* OH-terminated amorphous HfO2 (6.7 OH nm⁻²), inhibitor layer of methoxytrimethylsilane (bound by SiMe3(OMe) + H* → SiC3H9* + CH4O), surface cell area 1.19 nm², 0.8 molecules nm⁻²: r2SCAN+rVV10 (remark: one patch of a glass that a learned potential made) vdW surface coverage fraction 0.25, maximum pinhole diameter 9.1 Å, ⟨z_top⟩ of the adsorbed molecules relative to the surface 3.9 Å
* gaseous MoF3, name: molybdenum trifluoride: ωB97M-V without VV10//ωB97X-D3(BJ) (remark: not checked against measurements) α_iso (static, electronic) 5.41 Å^3
* RhAl (No. 221), (100) facet, outer planes as cut: Rh/Al/Rh/Al at depths of 0.0/1.5/3.0/4.5 Å: RPBE//rev-vdW-DF2 (remark: not checked against measurements) workfunction 4.17 eV
* am-InGaZnO4, O atom (bonded to 2 In and 2 Zn; 2.93 Å from the defect) at interstitial H (charge -1; as a hydroxyl; nearest metals Zn at 2.4 Å, Zn at 2.4 Å, Zn at 2.4 Å, Zn at 2.9 Å and Zn at 3.0 Å): HSE06 on r2SCAN geometries (remark: such values missed their lab check; a learned potential made the glass; metals trap two of the electrons, and in HSE06 such forms are almost never as stable as charge +1; includes a lasting rearrangement of the glass; the sign means little, as η is near 1) ¹⁷O quadrupole coupling C_Q (eQV_zz/h) -4.02 MHz
* the gas-phase reaction Ta(vinyl)Cl4 → TaCl4 + vinyl: a collision-limit estimate on r2SCAN-D4//PBE0-D3(BJ) (remark: not checked against measurements) upper-bound log10 k(p→∞) at 200 °C, with k in s⁻¹ -8.8, upper-bound log10 k(p→∞) at 300 °C, with k in s⁻¹ -4.0, upper-bound log10 k(p→∞) at 400 °C, with k in s⁻¹ -0.7
* the aqueous cleavage of the Si-O bond of Si(OSiH3)(CH3)2-OSiH3 (a cluster model of a low-k organosilicate) by OH⁻, 3 further explicit waters, etchant at 1 mol/L, associative path: ωB97M-V/SMD//B3LYP-D4 (remark: this method missed its lab check) ΔG(separated reactants → reactant complex) at 25 °C 35.2 kJ mol⁻¹, first transition-state free energy referenced to the reactants at infinite separation (silicon–oxygen bond formation, 25 °C) 63.1 kJ mol⁻¹, free energy of the adduct intermediate relative to the isolated reactants at 25 °C 42.4 kJ mol⁻¹, Gibbs free energy change ΔG on going from the separated reactants to the second TS (Si–O scission) at 25 °C 53.7 kJ mol⁻¹, product-complex free energy at 25 °C, referenced to the free reactants 2.1 kJ mol⁻¹
* gaseous Y(iPr-fmd)2, name: bis(N,N'-diisopropylformamidinato)yttrium: ωB97M-V//ωB97X-D3(BJ) Y(5s) character of the hole left by vertical ionisation 42 %, Y(4d) character of the hole left by vertical ionisation 37 %, hole-orbital weight outside the occupied free-atom shells (vertical ionization) 15 %, root-mean-square orbital radius r_rms of the electron removed by vertical ionization 2.0 Å
* zinc-blende InP (F-43m), interstitial N: r2SCAN+rVV10 Bader charge on N for defect charge state q = 0 -1.79 e
* gas-phase dissociative ionization e⁻ + n-C5H12 → CH3CHCH2CH2CH3 + H⁺ + 2 e⁻, parent molecule: pentane: r2SCAN-D4//ωB97X-D3(BJ) 0 K thermochemical threshold energy 17.52 eV
* amorphous SiBCN with 8% H (modelled as Si28B24N54C8H10), reaction Si-N + H2 → Si-H + H-N of one molecule with one Si-N bond, at one 1.74 Å bond picked as typical, with the attacked Si bonded to 4 N, and the leaving N to 1 B and 2 Si at angles of 116° and 121° to the bond: PBE0-D3(BJ) on r2SCAN+rVV10 geometries (remark: the glass is a bond-switching model; this glass's gap and easiest reactions may be those of defects; the attacked bond doesn't fully break) calculated transition-state band gap at Γ 4.23 eV, calculated Eg(Γ) of the product cell 4.17 eV
* dissociation of adsorbed MoCl5 into adsorbed MoCl4 and Cl on Mo-covered, Si-terminated tetragonal MoSi2(112) (19.4 Mo nm⁻²), periodic surface cell of 1.24 square nanometres: RPBE//rev-vdW-DF2 (remark: the saddle has no imaginary mode on a rigid slab; further bonds break past the saddle) apparent activation energy relative to the gas-phase reactant -6.14 eV
* OH-terminated amorphous SiO2 (4.1 OH nm⁻²), Hf(NO3)4 adsorbed on a full inhibitor layer of acetic acid (bound by AcOH + OH* → C2H3O2* + H2O; 3.4 per nm²), less one molecule per cell,, 1.45 nm² periodic slab model: HSE06-D3(BJ)//r2SCAN+rVV10 (remark: not checked against measurements; one patch of a glass that a learned potential made; the slab has a lower form) E_ads of the molecule (negative = bound) -1.24 eV